Computed values

Task: estimate the r2SCAN on r2SCAN+rVV10 geometries result for the reaction Si-N + HBr → Si-Br + H-N of one molecule with one Si-N bond in Si4O5N2 in the amorphous state (one site chosen for a low-lying product: 1.75 Å bond, attacked Si with 2 O and 2 N neighbors, leaving N with 3 Si neighbors, angles to the bond 88° and 137°) (remark: the same calculation in r2SCAN+rVV10 missed its lab check on reaction energies; a learned potential made the glass).
Answer: ΔE_r with respect to the isolated gas molecule and the empty glass host (exothermic if < 0) -1.24 eV

Task: estimate the PBE0-D3(BJ) on r2SCAN+rVV10 geometries result for the reaction Ge-Ge + CH3OH → Ge-OCH3 + H-Ge of one molecule with one Ge-Ge bond in GeSe in the amorphous state (minimum over the sampled bonds of this type) (remark: the same calculation in r2SCAN+rVV10 missed its lab check on reaction energies; a learned potential made the glass).
Answer: ΔE_r with respect to the isolated gas molecule and the empty glass host (exothermic if < 0) 0.63 eV

Task: estimate the rev-vdW-DF2 result for the reaction Al(N(CH3)2)(CH3O)* → Al(N(CH3)2)* + CH3O* on Al-terminated D023-ZrAl3(110) (remark: this method puts whole depositions too far uphill).
Answer: reaction energy relative to isolated adsorbed species, without coadsorbate interactions 0.13 eV

Q: What does optB88-vdW//rev-vdW-DF2 give for the reaction Al(CH3CH(CH2)CH3)2(dmap)* → Al(CH3CH(CH2)CH3)(dmap)* + CH3CH(CH2)CH3* on Al/Cu-terminated η2-CuAl(001) (axes b < c < a) (dmap: 1-dimethylamino-2-propoxide) (remark: this method puts whole depositions too far uphill)?
A: The reaction energy relative to isolated adsorbed species, without coadsorbate interactions is -0.33 eV.

Q: What does optB88-vdW//rev-vdW-DF2 give for the reaction HCl* → Cl* + H* on Si-terminated NiSi2(111) precovered with 15.6 Ni per nm² (lateral cell area: 1.15 nm²) (remark: not checked against measurements)?
A: The reaction energy relative to isolated adsorbed species, without coadsorbate interactions is -0.52 eV.

Q: What does rev-vdW-DF2//r2SCAN+rVV10 give for the etch step *GaCl + HCl(g) → *GaCl-Cl + H (on 1 Sb) (HCl splitting its H-Cl bond; once the site has reacted with 1 HCl) on adsorbate-free GaSb(110) (1.58 nm² slab model) (remark: not checked against measurements; other bonds change too; the product isn't quite the equation's)?
A: The product energy relative to the separated reactants is -0.84 eV.

Task: estimate the rev-vdW-DF2 result for HCOOH* dissociation into CHOH* + O* on the Rh(111) surface at an acac coverage of 1.3 nm⁻² (1.57 nm² cell, acac: acetylacetonate) (remark: not checked against measurements).
Answer: reaction energy relative to isolated adsorbed species, without coadsorbate interactions 0.00 eV

Task: estimate the RPBE//r2SCAN+rVV10 result for the reaction N-H* + AlH3(NMe3) → N-AlH2(NMe3)* + H2 (first ligand exchange) on AlN(10-10) terminated by Al–NH2 and N–H groups (one per surface Al and N, respectively) (lateral cell size 0.93 nm²) (remark: not checked against measurements; other bonds change too).
Answer: reaction energy from separated reactants to separated products -0.75 eV, net energy change for adsorption plus surface reaction, starting from separated reactants and excluding product desorption -0.74 eV and desorption energy of the gas-phase product -0.01 eV

Q: What does r2SCAN+rVV10 give for the ligand transfer F* + Ga(CH3)3 → CH3* + GaF(CH3)2, which hands CH3 to a top Sn atom (originally bonded to 6 F) on SnF4 (001) (A = 1.65 nm² per surface cell) (remark: not checked against measurements)?
A: The reaction energy from the separated reactants to the separated products is -1.24 eV, the energy change from the separated reactants to the products as adsorbed, desorption not included is -2.33 eV and the product desorption energy is 1.09 eV.

Q: What does rev-vdW-DF2//r2SCAN+rVV10 give for the reaction SnCl3* + H* → SnCl2* + HCl(g) (elimination from an adsorbed fragment; the group's Cl leaves with the other site's H) at two bonded surface atoms (Ge-SnCl3 and Ge-H) on otherwise hydrogen-terminated Ge(110) surface (lateral cell area of 1.36 nm²) (remark: not checked against measurements; the path's product lies well above the lowest)?
A: The overall reaction energy, products separated is 1.53 eV.

Q: What does rev-vdW-DF2 give for the reaction Al(Me-amd)Cl* → AlCl* + Me-amd* on Al-terminated NiAl(100) (Me-amd: N,N'-dimethylacetamidinate) (remark: this method puts whole depositions too far uphill)?
A: The reaction energy relative to isolated adsorbed species, without coadsorbate interactions is -0.06 eV.

Task: estimate the optB88-vdW//rev-vdW-DF2 result for Hf(CH3O)* → Hf* + CH3O* on the Hf/N-terminated HfN(100) surface (remark: this method puts whole depositions too far uphill).
Answer: reaction energy relative to isolated adsorbed species, without coadsorbate interactions 0.77 eV

Q: What does rev-vdW-DF2 give for the F-transfer step from adsorbed BF3 to the Ir(100) surface, BF3* → BF2* + F* (remark: not checked against measurements)?
A: The reaction energy relative to isolated adsorbed species, without coadsorbate interactions is 0.46 eV.

Q: What does rev-vdW-DF2 give for Mo(NH)Br4*-to-Mo(HBr)NBr3* conversion on Mo/N-terminated beta-Mo2N(001) (remark: this method puts whole depositions too far uphill)?
A: The reaction energy relative to isolated adsorbed species, without coadsorbate interactions is 1.37 eV.

Task: estimate the r2SCAN on r2SCAN+rVV10 geometries result for the reaction Al-N + NH3 → Al-NH2 + H-N of one molecule with one Al-N bond in amorphous Al3O3N (lowest found in a search over such bonds) (remark: the same calculation in r2SCAN+rVV10 missed its lab check on reaction energies; a learned potential made the glass; the search is unsure in glasses with a metal; the attacked bond doesn't fully break).
Answer: ΔE_r with respect to the isolated gas molecule and the empty glass host (exothermic if < 0) -0.71 eV

Q: What does r2SCAN+rVV10//rev-vdW-DF2 give for the reaction NH2* → NH* + H* on Sc/Si-terminated ScSi(010) (axes c < a < b) (remark: not checked against measurements)?
A: The reaction energy relative to isolated adsorbed species, without coadsorbate interactions is 0.61 eV.